When the point defect H_i in tetragonal ordered CuGa0.75Al0.25Te2 (P-4) is calculated with r2SCAN+rVV10, against HSE06's band edges, the depth of the defect's deepest level from the nearer band edge is 0.44 eV, the donor level below the CBM is 0.67 eV, the acceptor energy level EA measured from the top of the valence band is 0.44 eV and the H⁺ interstitial formation energy at the valence band edge is 1.50 eV.
We ran r2SCAN, against HSE06's band edges on the point defect Li_Zn in monoclinic Rb2Zn2O3 (P2_1/c) and found that its depth of the defect's deepest level from the nearer band edge is 1.19 eV and its acceptor energy level EA measured from the top of the valence band is 1.19 eV.
When the point defect H_i in monoclinic P4O6 (P2_1/m) is calculated with r2SCAN+rVV10, against HSE06's band edges, the depth of the defect's deepest level from the nearer band edge is 2.03 eV, the donor level below the CBM is 2.03 eV, the acceptor energy level EA measured from the top of the valence band is 2.92 eV and the H⁺ interstitial formation energy at the valence band edge is -0.96 eV.
When Li on Mg's site in Mg3N2 (Ia-3) is calculated with r2SCAN, against HSE06's band edges, the depth of the defect's deepest level from the nearer band edge is 0.85 eV, the acceptor energy level EA measured from the top of the valence band is 0.85 eV, the classical capture barrier is 1.23 eV and the E_peak of the acceptor emission is 1.47 eV.
When the point defect Mg_Al in monoclinic Al4Sb2Te2Se (Cc) is calculated with a hydrogen-like model (on r2SCAN+rVV10's band mass) (remark: a hydrogen-like estimate), the depth of the defect's deepest level from the nearer band edge is 0.07 eV and the magnesium acceptor ionization energy is 0.07 eV.
When the point defect Zr_Ta in orthorhombic Ta2O5 (Pmmn) is calculated with r2SCAN, against HSE06's band edges, the depth of the defect's deepest level from the nearer band edge is 0.67 eV and the acceptor energy level EA measured from the top of the valence band is 0.67 eV.
When Hf on Ta's site in Cu3TaSe2S2 (F-43m) is calculated with r2SCAN, against HSE06's band edges, the depth of the defect's deepest level from the nearer band edge is 0.16 eV and the dopant acceptor level above the VBM is 0.16 eV.
When the point defect H_i in rhombohedral In7AsP6 (R3) is calculated with r2SCAN+rVV10, against HSE06's band edges, the depth of the defect's deepest level from the nearer band edge is 0.13 eV, the donor level below the CBM is 0.13 eV, the acceptor energy level EA measured from the top of the valence band is 1.13 eV and the H⁺ interstitial formation energy at the valence band edge is 0.92 eV.
We ran r2SCAN, against HSE06's band edges on the point defect N_O in monoclinic Cu5AuGa2Al4O12 (P2/m) and found that its depth of the defect's deepest level from the nearer band edge is 0.54 eV and its dopant acceptor level above the VBM is 0.54 eV.
We ran a hydrogen-like model (on r2SCAN+rVV10's band mass) on O on N's site in ZnIn2SnN4 (Pc) (remark: a hydrogen-like estimate) and found that its depth of the defect's deepest level from the nearer band edge is 0.01 eV and its dopant donor ionization energy EC − ED is 0.01 eV.
We ran r2SCAN+rVV10, against HSE06's band edges on the point defect Be_Al in monoclinic CuCdAlTe3 (Cm) and found that its depth of the defect's deepest level from the nearer band edge is 0.15 eV and its dopant acceptor level above the VBM is 0.15 eV.
When the point defect N_O in rhombohedral TiGeO3 (R-3) is calculated with r2SCAN+rVV10, against HSE06's band edges, the depth of the defect's deepest level from the nearer band edge is 0.26 eV, the acceptor energy level EA measured from the top of the valence band is 0.26 eV, the classical capture barrier is 0.32 eV and the E_peak of the acceptor emission is 0.95 eV.
When Cl on S's site in Ag12Ti5SnS18 (C2221) is calculated with r2SCAN+rVV10, against HSE06's band edges (remark: with a trapped carrier that spread in a larger cell), the depth of the defect's deepest level from the nearer band edge is 0.21 eV and the dopant donor ionization energy EC − ED is 0.21 eV.
We ran a hydrogen-like model (on r2SCAN+rVV10's band mass) on interstitial H in HgCdTe2 (R3m) (remark: a hydrogen-like estimate) and found that its depth of the defect's deepest level from the nearer band edge is 0.00 eV and its donor level below the CBM is 0.00 eV.
We ran r2SCAN+rVV10, against HSE06's band edges on the point defect Zr_Al in tetragonal ordered AlSb0.5As0.5 (P-4m2) and found that its depth of the defect's deepest level from the nearer band edge is 0.39 eV and its EC − ED for the Zr donor is 0.39 eV.
When the point defect Sb_Te in alpha-TeO2 (P4_12_12) is calculated with r2SCAN, against HSE06's band edges, the depth of the defect's deepest level from the nearer band edge is 1.23 eV and the dopant acceptor level above the VBM is 1.23 eV.
When the point defect Be_B in tetragonal B2CS (I-42d) is calculated with a hydrogen-like model (on r2SCAN's band mass) (remark: a hydrogen-like estimate), the depth of the defect's deepest level from the nearer band edge is 0.07 eV and the dopant acceptor level above the VBM is 0.07 eV.
When interstitial H in YAuTe2 (Cm) is calculated with r2SCAN+rVV10, against HSE06's band edges, the depth of the defect's deepest level from the nearer band edge is 0.07 eV, the donor level below the CBM is 0.53 eV, the acceptor energy level EA measured from the top of the valence band is 0.07 eV and the H⁺ interstitial formation energy at the valence band edge is 1.40 eV.
We ran a hydrogen-like model (on r2SCAN's band mass) on the point defect H_i in monoclinic Sr3LaAlNb4SiO14 (P2_1) (remark: a hydrogen-like estimate) and found that its depth of the defect's deepest level from the nearer band edge is 0.08 eV and its acceptor energy level EA measured from the top of the valence band is 0.08 eV.
We ran r2SCAN, against HSE06's band edges on the point defect N_O in monoclinic ordered CuGa0.5Al0.5O2 (Pc) and found that its depth of the defect's deepest level from the nearer band edge is 0.20 eV, its acceptor energy level EA measured from the top of the valence band is 1.55 eV, its classical capture barrier is 1.06 eV and its E_peak of the acceptor emission is 1.21 eV.
When interstitial H in TlYTeSe (R-3m) is calculated with a hydrogen-like model (on r2SCAN+rVV10's band mass) (remark: a hydrogen-like estimate), the depth of the defect's deepest level from the nearer band edge is 0.01 eV and the acceptor energy level EA measured from the top of the valence band is 0.01 eV.
We ran r2SCAN, against HSE06's band edges on B on Si's site in ZrSiO4 (I41/amd) and found that its depth of the defect's deepest level from the nearer band edge is 1.45 eV and its dopant acceptor level above the VBM is 1.45 eV.
We ran r2SCAN+rVV10, against HSE06's band edges on the point defect H_i in orthorhombic C3S2 (Cmce) and found that its depth of the defect's deepest level from the nearer band edge is 1.20 eV, its donor level below the CBM is 1.23 eV, its acceptor energy level EA measured from the top of the valence band is 1.65 eV and its H⁺ interstitial formation energy at the valence band edge is 0.36 eV.
When N on C's site in Ba3SrC6 (P21) is calculated with a hydrogen-like model (on r2SCAN+rVV10's band mass) (remark: a hydrogen-like estimate), the depth of the defect's deepest level from the nearer band edge is 0.07 eV and the dopant donor ionization energy EC − ED is 0.07 eV.
When the point defect N_Te in tetragonal ordered CdTe0.5Se0.25S0.25 (I-42m) is calculated with a hydrogen-like model (on r2SCAN+rVV10's band mass) (remark: a hydrogen-like estimate), the depth of the defect's deepest level from the nearer band edge is 0.07 eV and the nitrogen acceptor ionization energy is 0.07 eV.
We ran r2SCAN+rVV10, against HSE06's band edges on the point defect H_i in orthorhombic AgAu2TaTe4 (Pma2) and found that its depth of the defect's deepest level from the nearer band edge is 0.29 eV, its donor level below the CBM is 1.44 eV, its acceptor energy level EA measured from the top of the valence band is 0.29 eV and its H⁺ interstitial formation energy at the valence band edge is 1.41 eV.
When interstitial H in CuHgZnAlTe4 (I-4) is calculated with r2SCAN+rVV10, against HSE06's band edges, the depth of the defect's deepest level from the nearer band edge is 0.75 eV, the donor level below the CBM is 0.86 eV and the acceptor energy level EA measured from the top of the valence band is 0.75 eV.
We ran r2SCAN, against HSE06's band edges on the point defect Be_Al in rhombohedral ZnAlAsS (R3m) and found that its depth of the defect's deepest level from the nearer band edge is 0.14 eV and its acceptor energy level EA measured from the top of the valence band is 0.14 eV.
We ran r2SCAN+rVV10, against HSE06's band edges on the point defect P_S in monoclinic As4S4 (C2/c) and found that its depth of the defect's deepest level from the nearer band edge is 1.05 eV, its donor level below the CBM is 1.84 eV, its acceptor energy level EA measured from the top of the valence band is 1.05 eV, its classical capture barrier is 0.61 eV and its E_peak of the acceptor emission is 0.95 eV.
When the point defect Be_Al in delafossite AgAlO2 (R-3m) is calculated with a hydrogen-like model (on r2SCAN's band mass) (remark: a hydrogen-like estimate), the depth of the defect's deepest level from the nearer band edge is 0.15 eV and the acceptor energy level EA measured from the top of the valence band is 0.15 eV.
We ran r2SCAN+rVV10, against HSE06's band edges on the point defect Pd_Ag in monoclinic AgCdBeAlS4 (Pc) and found that its depth of the defect's deepest level from the nearer band edge is 1.41 eV, its donor level below the CBM is 2.50 eV, its acceptor energy level EA measured from the top of the valence band is 1.96 eV, its classical capture barrier is 1.62 eV and its E_peak of the acceptor emission is 1.57 eV.
We ran r2SCAN, against HSE06's band edges on the point defect V_N in rhombohedral Li2MgHf2N4 (R-3m) and found that its depth of the defect's deepest level from the nearer band edge is 1.03 eV.